{"compound": "gas-phase dissociative ionization e⁻ + TaCl2(NMe2) → TaCl2 + NMe2⁺ (rearranged) + 2 e⁻", "method": "PBE0-D3(BJ)//ωB97X-D3(BJ)", "remark": "not checked against measurements; a ground state's spin is unsure", "thermochemical threshold energy at 0 K [eV]": 9.77}